{"formula": "Si₂W", "sg": "#139", "case": "substrate-free layer, 0.68 nm thick, parallel to the (110) plane, 3 atomic planes, ordered array of 5.6 H adatoms per nm² on the upper surface, at 300 K, current flow in the [11̄0] direction", "xc": "PBEsol + non-self-consistent spin-orbit coupling on rescaled r2SCAN geometries", "remark": "not checked against measurements", "Sharvin conductance per width GSh/W at a Fermi-level offset of -0.2 eV [G₀/nm]": 5.34, "Sharvin conductance per width GSh/W at a Fermi-level offset of -0.1 eV [G₀/nm]": 5.13, "Sharvin conductance per width GSh/W at a Fermi-level offset of +0.1 eV [G₀/nm]": 3.34, "Sharvin conductance per width GSh/W at a Fermi-level offset of +0.2 eV [G₀/nm]": 3.65}
{"formula": "CoSi₂", "sg": "#225", "case": "substrate-free layer, 1.77 nm thick, parallel to the (100) plane, conduction along [001] at 300 K, 13 layers of atoms, each face ending in silicon", "xc": "PBEsol on rescaled r2SCAN geometries", "remark": "not checked against measurements", "width-normalised Sharvin conductance GSh/W [G₀/nm]": 20.2, "ballistic electrical conductance divided by cross-section area [×10¹⁵ S/m²]": 0.884, "area-normalized ballistic conductance relative to bulk": 1.10, "conductivity relative to bulk at the same constant relaxation time": 0.930}
{"formula": "Ag", "sg": "#225", "case": "substrate-free layer, 0.62 nm thick, parallel to the (100) plane, [001] transport, 3 ML slab, 300 K", "xc": "RPBE on rescaled r2SCAN geometries", "remark": "not checked against measurements", "width-normalised Sharvin conductance GSh/W [G₀/nm]": 7.04, "ballistic electrical conductance divided by cross-section area [×10¹⁵ S/m²]": 0.863, "area-normalized ballistic conductance relative to bulk": 1.05, "conductivity relative to bulk at the same constant relaxation time": 0.932}
{"formula": "AlIr", "sg": "#221", "case": "substrate-free layer, 1.06 nm thick, parallel to the (110) plane, 5 atomic planes, ordered array of 7.9 O adatoms per nm² on the upper surface, at 300 K, current flow in the [11̄0] direction", "xc": "DFT-r2SCAN", "remark": "not checked against measurements", "width-normalised Sharvin conductance GSh/W [G₀/nm]": 3.97, "ballistic electrical conductance divided by cross-section area [×10¹⁵ S/m²]": 0.291, "area-normalized ballistic conductance relative to bulk": 0.950, "conductivity relative to bulk at the same constant relaxation time": 0.664, "ballistic conductance ratio G/G_clean (same crystallographic direction)": 0.550}
{"formula": "Pt", "sg": "#225", "case": "substrate-free layer, 4.98 nm thick, parallel to the (111) plane, [101̄] transport, 22 ML slab, 300 K", "xc": "r2SCAN on rescaled PBEsol geometries", "remark": "not checked against measurements", "width-normalised Sharvin conductance GSh/W [G₀/nm]": 115, "ballistic electrical conductance divided by cross-section area [×10¹⁵ S/m²]": 1.78, "area-normalized ballistic conductance relative to bulk": 0.874, "conductivity relative to bulk at the same constant relaxation time": 0.734}
{"formula": "NTi", "sg": "#225", "case": "substrate-free layer, 4.02 nm thick, parallel to the (100) plane, [001] transport, 19 ML slab, 300 K", "xc": "PBEsol on rescaled r2SCAN geometries", "remark": "not checked against measurements", "width-normalised Sharvin conductance GSh/W [G₀/nm]": 57.3, "ballistic electrical conductance divided by cross-section area [×10¹⁵ S/m²]": 1.11, "area-normalized ballistic conductance relative to bulk": 0.981, "conductivity relative to bulk at the same constant relaxation time": 0.914}
{"formula": "Mo", "sg": "#229", "case": "substrate-free layer, 0.91 nm thick, parallel to the (111) plane, [12̄1] transport, 10 ML slab, 300 K", "xc": "DFT-r2SCAN", "remark": "not checked against measurements", "Sharvin conductance per width GSh/W at a Fermi-level offset of -0.2 eV [G₀/nm]": 8.16, "Sharvin conductance per width GSh/W at a Fermi-level offset of -0.1 eV [G₀/nm]": 6.66, "Sharvin conductance per width GSh/W at a Fermi-level offset of +0.1 eV [G₀/nm]": 6.96, "Sharvin conductance per width GSh/W at a Fermi-level offset of +0.2 eV [G₀/nm]": 6.15}
{"formula": "Au", "sg": "#225", "case": "substrate-free layer, 3.06 nm thick, parallel to the (110) plane, [001] transport, 21 ML slab, 300 K", "xc": "DFT-r2SCAN", "remark": "not checked against measurements", "Sharvin conductance per width GSh/W at a Fermi-level offset of -0.2 eV [G₀/nm]": 28.3, "Sharvin conductance per width GSh/W at a Fermi-level offset of -0.1 eV [G₀/nm]": 29.0, "Sharvin conductance per width GSh/W at a Fermi-level offset of +0.1 eV [G₀/nm]": 29.9, "Sharvin conductance per width GSh/W at a Fermi-level offset of +0.2 eV [G₀/nm]": 29.7}
{"formula": "RuAl", "sg": "Pm-3m", "case": "free-standing 3.13 nm thick (100) film, 21 atomic layers, both faces Al-terminated, 300 K, current along [010]", "xc": "PBEsol on rescaled r2SCAN geometries", "remark": "not checked against measurements", "width-normalised Sharvin conductance GSh/W [G₀/nm]": 44.9, "ballistic electrical conductance divided by cross-section area [×10¹⁵ S/m²]": 1.11, "area-normalized ballistic conductance relative to bulk": 0.870, "conductivity relative to bulk at the same constant relaxation time": 0.824}
{"formula": "CoSi", "sg": "#198", "case": "substrate-free layer, 0.66 nm thick, parallel to the (100) plane, 12 at. layers, each face Co/Si-term. and cut 0.87 Å above next Co/Si layer, ordered O(ads) on top face, 5.2 at./nm², T = 300 K, I ∥ higher-conductance in-plane <100>", "xc": "RPBE on rescaled r2SCAN geometries", "remark": "not checked against measurements", "width-normalised Sharvin conductance GSh/W [G₀/nm]": 1.63, "ballistic electrical conductance divided by cross-section area [×10¹⁵ S/m²]": 0.189, "area-normalized ballistic conductance relative to bulk": 2.50, "conductivity relative to bulk at the same constant relaxation time": 2.51, "relative contribution of the majority spin channel to the total ballistic conductance [%]": 81}
{"formula": "RuSi", "sg": "#221", "case": "substrate-free layer, 0.42 nm thick, parallel to the (111) plane, conduction along [12̄1] at 300 K, 5 layers of atoms, each face ending in silicon", "xc": "PBEsol + non-self-consistent spin-orbit coupling on rescaled r2SCAN geometries", "remark": "not checked against measurements", "Sharvin conductance per width GSh/W at a Fermi-level offset of -0.2 eV [G₀/nm]": 3.89, "Sharvin conductance per width GSh/W at a Fermi-level offset of -0.1 eV [G₀/nm]": 4.20, "Sharvin conductance per width GSh/W at a Fermi-level offset of +0.1 eV [G₀/nm]": 5.26, "Sharvin conductance per width GSh/W at a Fermi-level offset of +0.2 eV [G₀/nm]": 4.15}
{"formula": "Ta", "sg": "#229", "case": "substrate-free layer, 1.17 nm thick, parallel to the (110) plane, 5 atomic planes, ordered array of 6.5 O adatoms per nm² on the upper surface, at 300 K, current flow in the [11̄1̄] direction", "xc": "DFT-r2SCAN", "remark": "not checked against measurements", "width-normalised Sharvin conductance GSh/W [G₀/nm]": 15.0, "ballistic electrical conductance divided by cross-section area [×10¹⁵ S/m²]": 0.996, "area-normalized ballistic conductance relative to bulk": 0.584, "conductivity relative to bulk at the same constant relaxation time": 0.334, "ballistic conductance ratio G/G_clean (same crystallographic direction)": 0.810}